Compound	Symmetry	Case	Functional	Result
tetragonal MnFe<sub>5</sub>Ni<sub>6</sub>	P4/mmm	biaxial ε<sub>∥</sub> = -2%, (001) plane	MEAM (force field)	atomic volume 11.2 Å³/atom
rhombohedral SrAg<sub>2</sub>ZrSn<sub>2</sub>	R3m	biaxial ε<sub>∥</sub> = -1.6%, (0001) plane	TPSS	density of states within about 0.2 eV of the Fermi energy 0.213 states/eV per atom
orthorhombic Ga<sub>4</sub>NSb<sub>3</sub>	Amm2	-	DFT-LDA	density of states within about 0.2 eV of the Fermi energy 0.279 states/eV per atom
Mn3FeNi12	P4/mmm	+3% biaxial strain in the (001) plane	DFT-LDA	relative change in the (001) interplanar spacing -3.636 %